| Formula | Space group | System | Method | Remark | Result |
|---|---|---|---|---|---|
| FeGa5 | I4/mcm | substitutional Co on the Fe site (Co_Fe), 1 in every 8 substituted | BEEF-vdW | doubtful | net spin magnetic moment per cell 7.601 μB |
| In4P3Sb | P1 | substitutional Pb on the In site (Pb_In) (site 1 of 8), 1 in every 16 substituted | HSE06 | doubtful | net spin magnetic moment per cell 0.000 μB; highest spin magnetic moment among all atomic sites 0.000 μB |
| CsNiC3N3S3 | P2_1/c | neutral N vacancy defect (v_N) (site 2 of 3), 44 atoms per supercell | r2SCAN+rVV10 | - | net spin magnetic moment per cell 7 μB; highest spin magnetic moment among all atomic sites 1.594 μB |
| NiB2O4 | C2/c | substitutional Br on the O site (Br_O) (site 1 of 2), Br doping level: 6.25% | optB88-vdW | not the ground state | net spin magnetic moment per cell 7 μB; highest spin magnetic moment among all atomic sites 1.597 μB |